First-principles data

scandium hafnium antimonide (ScHfSb) in P4/nmm | DFT-r2SCAN | density: 8.37 g/cm³ | energy above competing phases: 17 meV/atom | cohesive energy: 5.08 eV/atom | states at Fermi level: 0.82 per eV per atom
zirconium nitride (Zr6N) in R-3 | DFT-r2SCAN | density: 6.46 g/cm³ | energy above competing phases: 4 meV/atom | cohesive energy: 6.15 eV/atom | states at Fermi level: 0.74 per eV per atom
Sr3CaMn2FeO10 in I4mm | DFT-r2SCAN | density: 5.30 g/cm³ | energy above competing phases: 27 meV/atom | cohesive energy: 5.34 eV/atom | states at Fermi level: 0.07 per eV per atom
niobium vanadium boride (NbVB3) in Cmcm | DFT-r2SCAN | density: 6.38 g/cm³ | energy above competing phases: 11 meV/atom | cohesive energy: 6.76 eV/atom | states at Fermi level: 0.36 per eV per atom
Cd4OF6 in P42/nmc | DFT-r2SCAN | density: 6.31 g/cm³ | energy above competing phases: -4 meV/atom | cohesive energy: 3.40 eV/atom
strontium tantalum nitride (Sr2TaN3) in C2/c | DFT-r2SCAN | density: 6.20 g/cm³ | energy above competing phases: -156 meV/atom | cohesive energy: 5.68 eV/atom
strontium silver antimonide (SrAg4Sb2) in R-3m | rev-vdW-DF2 | density: 7.82 g/cm³ | energy above competing phases: 27 meV/atom | states at Fermi level: 0.16 per eV per atom
HfSnO4 in Cmmm | r2SCAN+rVV10 | density: 8.15 g/cm³ | energy above competing phases: 33 meV/atom | cohesive energy: 6.47 eV/atom
K2NiF4-type barium orthostannate | DFT-r2SCAN | density: 6.60 g/cm³ | energy above competing phases: -30 meV/atom | cohesive energy: 5.28 eV/atom [lab value: Ba2SnO4 (I4/mmm): density = 6.4 g/cm³ (nanostructure, experimental, nanocrystalline powder, hydrostatic in toluene)]
calcium lead titanium oxide (CaPbTi2O6) in Amm2 | DFT-r2SCAN | density: 5.72 g/cm³ | energy above competing phases: 13 meV/atom | cohesive energy: 6.11 eV/atom
Ca3(AsO4)2 in P21/c | r2SCAN+rVV10 | density: 3.50 g/cm³ | energy above competing phases: 50 meV/atom | cohesive energy: 5.23 eV/atom [lab value: Ca3(AsO4)2 (phase not stated): density = 3.62 g/cm³ (described as amorphous powder)]
Mo-Ni-Rh compound MoNi2Rh in Pmm2 | DFT-r2SCAN | density: 10.50 g/cm³ | energy above competing phases: 32 meV/atom | cohesive energy: 5.20 eV/atom | states at Fermi level: 0.69 per eV per atom
NaLa5Mg4W4O24 in Cm | DFT-HSE06 | density: 6.67 g/cm³ | energy above competing phases: 14 meV/atom
indium gallium antimonide (InGa3Sb4) in P-43m | r2SCAN+rVV10 | density: 5.62 g/cm³ | energy above competing phases: 14 meV/atom | cohesive energy: 3.06 eV/atom
yttrium copper oxide (Y2Cu2O5) in Pnma | r2SCAN+U | density: 5.16 g/cm³ | energy above competing phases: 49 meV/atom
La2O(CN2)2 in C2/c | r2SCAN+rVV10 | density: 5.02 g/cm³ | energy above competing phases: -18 meV/atom | cohesive energy: 6.62 eV/atom
eulytine (bismuth orthosilicate) | r2SCAN+rVV10 | density: 6.87 g/cm³ | energy above competing phases: -18 meV/atom | cohesive energy: 5.32 eV/atom [lab value: density = 6.6 g/cm³ (eulytite)]
Ca4PdO6 in R-3c | DFT-r2SCAN | density: 4.34 g/cm³ | energy above competing phases: -1 meV/atom | cohesive energy: 5.21 eV/atom
scandium tin oxide (Sc2SnO2) in I4/mmm | r2SCAN+rVV10 | density: 4.73 g/cm³ | energy above competing phases: 87 meV/atom | cohesive energy: 6.24 eV/atom | states at Fermi level: 0.17 per eV per atom
monoclinic nickel(II) tungstate | DFT-r2SCAN | density: 8.00 g/cm³ | energy above competing phases: -60 meV/atom
CuInSnSe4 in Imma | DFT-r2SCAN | density: 6.01 g/cm³ | energy above competing phases: 14 meV/atom | cohesive energy: 3.30 eV/atom [lab value: CuInSnSe4 (tetragonal): density = 5.7 g/cm³ (experimental)]
La2Ag5Cd5 in Pmmm | DFT-r2SCAN | density: 8.47 g/cm³ | energy above competing phases: 8 meV/atom | cohesive energy: 2.57 eV/atom | states at Fermi level: 0.55 per eV per atom
η-carbide W4Ni2C | DFT-r2SCAN | density: 16.17 g/cm³ | energy above competing phases: 2 meV/atom | cohesive energy: 7.05 eV/atom | states at Fermi level: 0.52 per eV per atom
W2C in P-31m | DFT-r2SCAN | density: 16.87 g/cm³ | energy above competing phases: 129 meV/atom | cohesive energy: 7.85 eV/atom | states at Fermi level: 0.54 per eV per atom [lab value: W2C (hexagonal close-packed, P63/mmc): density = 17.2 g/cm³ (given as specific gravity); W2C (hexagonal): cohesive energy = 8.44 eV per atom (atomization energy from thermochemical data at 298 K)]